[MACE-MPA-0 (machine-learned potential)] C1 Mo1 N1 Ti1 (Pm, No. 6): ΔHf = -0.78 eV/atom
[PET-OMat-S (machine-learned potential)] B1 N2 Sb1 (R3m, No. 160): ΔHf = 0.35 eV/atom
[PET-OMat-S (machine-learned potential)] Co6 Nb1 Ta1 (P4/mmm, No. 123): ΔHf = -0.20 eV/atom
[PBE] Co6 Ho2 Mn5 Rh6 (R3m, No. 160): ΔHf = -0.20 eV/atom
[MACE-MPA-0 (machine-learned potential)] La1 Lu1 O7 Zr2 (Imma, No. 74): ΔHf = -3.60 eV/atom
[PET-OMat-S (machine-learned potential)] Ag1 Al1 Cl4 (P-42c, No. 112): ΔHf = -1.40 eV/atom
[PBE] Ge1 O3 Ti1 (Pm-3m, No. 221): ΔHf = -1.96 eV/atom
[MACE-MPA-0 (machine-learned potential)] Cu1 Mg4 O5 (I4/m, No. 87): ΔHf = -2.36 eV/atom